DFT results

Q: What does HSE06 give for the (100) surface of CaPd2Sn (space group Pna21) (11.2 Å film) (remark: doubtful: it includes the strain energy of another functional's geometry)?
A: The specific surface energy is 1.0 J/m2.

Q: What does HSE06 give for a (001)-oriented surface of IrTa (space group Pmma) (9.6 Å film) (remark: doubtful: it includes the strain energy of another functional's geometry)?
A: The specific surface energy is 2.5 J/m2.

Q: What does HSE06 give for the (100) surface of Zn4STe3 (space group I-42m) (14.7 Å film)?
A: The specific surface energy is 0.7 J/m2.

Q: What does r²SCAN give for a (110)-oriented surface of OSeZn2 (space group I-42d) (3.6 Å film)?
A: The specific surface energy is 0.4 J/m2.

Q: What does r²SCAN give for a (11-20)-oriented surface of PbSe2Sn2Te (space group P3m1) (6.5 Å film)?
A: The specific surface energy is 0.4 J/m2.

Q: What does vdW-DF2 give for a (110)-oriented surface of InZnZr2 (space group Pmmm) (7.4 Å film) (remark: doubtful: it includes the strain energy of another functional's geometry)?
A: The specific surface energy is 1.1 J/m2.

Q: What does LDA give for a (010)-oriented surface of Cu4Y3Zn2 (space group C2/m) (8.5 Å film) (remark: doubtful: it includes the strain energy of another functional's geometry)?
A: The specific surface energy is 1.5 J/m2.

Q: What does MACE-MPA-0 (machine-learned potential) give for the (110) surface of TaPt2Si3 (space group Pmc21) (10.0 Å film)?
A: The specific surface energy is 1.7 J/m2.

Q: What does r²SCAN give for a (001)-oriented surface of Ni4Sb2Y (space group P42/mnm) (10.0 Å film)?
A: The specific surface energy is 1.4 J/m2.

Task: estimate the r²SCAN result for a (10-10)-oriented surface of CsMo2O8V (space group P-3m1) (4.9 Å film).
Answer: specific surface energy 1.4 J/m2

Task: estimate the LDA result for a (001)-oriented surface of cadmium(II) telluride (space group Pnma) (11.5 Å film) (remark: doubtful: it includes the strain energy of another functional's geometry).
Answer: specific surface energy 0.2 J/m2

Q: What does r²SCAN give for a (100)-oriented surface of MoTa (space group P4/nmm) (6.4 Å film)?
A: The specific surface energy is 3.5 J/m2.